When As on O's site in bixbyite In2O3 in Ia-3 (charge +3, As relaxed off the site, like an interstitial beside a vacancy, no free-carrier scattering, 1e20 defects/cm³) is calculated with HSE06 (partly with r2SCAN force constants) + T-matrix and Boltzmann transport (remark: the same calculation in r2SCAN missed its lab check on dopants that give free carriers; the defect's scattering is probably a little low), the lattice thermal conductivity at 300 K (with only the defect's force-constant change) is 7.37 W/(m K). When interstitial C in BN in F-43m (charge -1, 1 unpaired electron, no free-carrier scattering, 1e20 defects/cm³) is calculated with r2SCAN + T-matrix and Boltzmann transport (remark: this method missed its lab check on dopants that give free carriers; the defect's scattering is probably a little low; leaves out scattering by the defect's spin or reorientation), the lattice thermal conductivity at 300 K (free paths limited by boundaries to 20 nm) is 54.6 W/(m K), the lattice thermal conductivity at 300 K (free paths limited by boundaries to 100 nm) is 129 W/(m K) and the lattice thermal conductivity at 300 K (free paths limited by boundaries to 1000 nm) is 230 W/(m K). We ran r2SCAN + T-matrix and Boltzmann transport on an Au interstitial in β-trisilicon tetranitride in P6<sub>3</sub>/m (charge +1, no free-carrier scattering, 1e20 defects/cm³, averaged over directions) (remark: this method missed its lab check on dopants that give free carriers; the defect's scattering is probably a little low; this method makes the pure crystal's conductivity far too high) and found that its lattice thermal conductivity at 300 K (with only the defect's force-constant change, as if it had no mass) is 164 W/(m K). We ran r2SCAN + T-matrix and Boltzmann transport on Pt on Ga's site in ZnInGaO4 in R3m (ordered model, charge -1, Pt relaxed off the site, no free-carrier scattering, 1e20 defects/cm³, averaged over directions) (remark: this method missed its lab check on dopants that give free carriers; the real, disordered material conducts heat much less well) and found that its lattice thermal conductivity at 300 K (with only the defect's mass change) is 20.3 W/(m K). We ran r2SCAN + T-matrix and Boltzmann transport on Zn substituting for Ga in corundum-type gallium sesquioxide (charge +1, 2 unpaired electrons, no free-carrier scattering, 1e20 defects/cm³, averaged over directions) (remark: this method missed its lab check on dopants that give free carriers; the defect's scattering is probably a little low; leaves out scattering by the defect's spin or reorientation; the change in the bonds probably reaches beyond the atoms calculated; sensitive to a small gap between the defect's levels) and found that its lattice thermal conductivity at 300 K (with only the defect's force-constant change) is 15.2 W/(m K). When Cr on Ge's site in diamond-cubic Ge in Fd-3m (neutral, 2 unpaired electrons, 1e20 defects/cm³) is calculated with PBEsol (partly with r2SCAN force constants) + T-matrix and Boltzmann transport (remark: the same calculation in r2SCAN missed its lab check; leaves out scattering by the defect's spin or reorientation; from a small supercell, whose images affect the defect strongly; the host's gap nearly or wholly closes in this functional; sensitive to a small gap between the defect's levels), the lattice thermal conductivity at 300 K (free paths limited by boundaries to 20 nm) is 5.66 W/(m K), the lattice thermal conductivity at 300 K (free paths limited by boundaries to 100 nm) is 10.3 W/(m K) and the lattice thermal conductivity at 300 K (free paths limited by boundaries to 1000 nm) is 16.9 W/(m K). We ran PBEsol (partly with r2SCAN force constants) + T-matrix and Boltzmann transport on a N interstitial in zinc-blende carborundum (charge +1, 2 unpaired electrons, no free-carrier scattering) (remark: the same calculation in r2SCAN missed its lab check on dopants that give free carriers; the defect's scattering is probably a little low; leaves out scattering by the defect's spin or reorientation; may not be converged in the phonon mesh; from a small supercell, whose images affect the defect strongly) and found that its lattice thermal conductivity at 300 K (1e17 defects/cm³) is 481 W/(m K), its lattice thermal conductivity at 300 K (1e18 defects/cm³) is 467 W/(m K), its lattice thermal conductivity at 300 K (1e19 defects/cm³) is 386 W/(m K), its lattice thermal conductivity at 300 K (1e20 defects/cm³) is 217 W/(m K) and its lattice thermal conductivity at 300 K (1e21 defects/cm³) is 89.2 W/(m K). When Sb substituting for Mg in magnesium monoxide (MgO) (charge -1, no free-carrier scattering) is calculated with PBEsol (partly with r2SCAN force constants) + T-matrix and Boltzmann transport (remark: the same calculation in r2SCAN missed its lab check on dopants that give free carriers; the defect's scattering is probably a little low; may not be converged in the phonon mesh), the lattice thermal conductivity at 300 K (1e17 defects/cm³) is 53.9 W/(m K), the lattice thermal conductivity at 300 K (1e18 defects/cm³) is 52.2 W/(m K), the lattice thermal conductivity at 300 K (1e19 defects/cm³) is 45.0 W/(m K), the lattice thermal conductivity at 300 K (1e20 defects/cm³) is 24.3 W/(m K) and the lattice thermal conductivity at 300 K (1e21 defects/cm³) is 6.28 W/(m K).